With B3PW91, we obtain for cubic PbS (Fm-3m) (using the PbSe cell parameters) a calculated min. direct gap of 1.669 eV. In the lab, unstrained PbS (rocksalt, Fm-3m) shows a smallest direct gap of 0.41 eV (300 K, direct).
Calculations on a two-dimensional (2D) nanosheet of GeSb2Se4 with LDA (remark: doubtful: the gap is so narrow that the bands may be crossed or inverted) yield a calculated min. direct gap of 0.438 eV.
With HSEsol, we obtain for cubic C7Ge (P-43m) (biaxially strained by -1% in the (001) plane) a calculated min. direct gap of 3.285 eV.
Calculations on trigonal CdMg2O6Zn3 (P3m1) (biaxially strained by +1% in the (0001) plane) with HSE06@PBE yield a calculated min. direct gap of 1.938 eV.
Calculations on GaAl3P2As2 (Pm) (+2.4% uniaxial strain along [001], other dimensions held) with GW (G0W0@PBE) yield a calculated min. direct gap of 1.952 eV.
With PBEsol, we obtain for triclinic Ba4Hf3S12Zr (P-1) (-3% strain along [001], no Poisson relaxation) a calculated min. direct gap of 1.000 eV.
Calculations on NaLi2H3 (P-3m1) (-2% uniaxial strain along [11-20]) with HSE06 yield a calculated min. direct gap of 4.850 eV.
With r²SCAN, we obtain for rhombohedral ordered Ge0.2Si0.8 (R3m) (biaxially strained by -0.75% in the (0001) plane) a calculated min. direct gap of 1.739 eV.
With GW (G0W0@PBE), we obtain for rock-salt CaSe (Fm-3m) a calculated min. direct gap of 4.417 eV. Measurements on it find a smallest direct gap of 4.9 eV (NaCl type, single crystal, 2 K, direct gap at X point).
With PBEsol, we obtain for trigonal LaO3Y (P3m1) a calculated min. direct gap of 4.350 eV.
With r2SCAN+D3(BJ), we obtain for tetragonal AsF5 (I4/m) (pressurized to 2 GPa) a calculated min. direct gap of 4.559 eV.
With LAK, we obtain for orthorhombic Ge2O6Sn (C222) (using the SnSi2O6 cell parameters) a calculated min. direct gap of 3.506 eV.